Computed values

Within r2SCAN with HSE06 band edges, a Re/InAlAs2(001) stack (remark: this method failed a lab check: a barrier's change between two contacts on one III–V crystal; this method failed a lab check: a barrier's change between two nitrides or other such compounds on Si or Ge) is found to have an n-type Schottky barrier height of 0.587 eV and a p-type Schottky barrier height of 0.773 eV.
Fm-3m Pt(111) on P63/mmc La(0001) was studied in r2SCAN+rVV10, where its interface separation energy equals 4.66 J m⁻², its d_min (film–substrate) equals 2.62 angstrom and its ΔΦ (film relative to the substrate) equals 2.40 eV.
ZnIn2SnO6 (space group No. 146) was studied in r2SCAN, where its bulk modulus equals 166 GPa.
Within r2SCAN+rVV10 with HSE06 band edges, Cmc21 SrBi2Ta2O9(110) on Fm-3m SrF2(110) is found to have a valence band offset ΔE_v (positive if lower in the substrate) of 2.70 eV and a conduction band offset ΔE_c (positive if lower in the substrate) of -2.64 eV.
P63/mmc Ti2GaC(0001) on Pnma PtSi(100) was studied in r2SCAN+rVV10, where its interface separation energy equals 4.42 J m⁻², its d_min (film–substrate) equals 2.38 angstrom and its ΔΦ (film relative to the substrate) equals -0.281 eV.
Within r2SCAN+rVV10, the Tl(0001)/CaF2(110) (fluorite structure) interface (remark: this method failed a lab check: a work of adhesion's change between two substrates) is found to have a work of interfacial separation per unit area of 0.390 J m⁻², an interfacial work of adhesion (bounded above by 2γ of the metal) of 0.392 J m⁻² and an angle of contact of 99.4 degrees.
Fm-3m Au(111) on Fm-3m Xe(111) was studied in r2SCAN+rVV10 with HSE06 band edges (remark: this method failed a lab check: a barrier's change between two metals on one substrate), where its n-type Schottky barrier height equals 3.62 eV and its p-type Schottky barrier height equals 3.35 eV.
P63/mmc MoTe2(0001) on Pnnm CaCl2(010) was studied in r2SCAN+rVV10 with HSE06 band edges, where its valence band offset ΔE_v (positive if lower in the substrate) equals 3.38 eV and its conduction band offset ΔE_c (positive if lower in the substrate) equals -2.46 eV.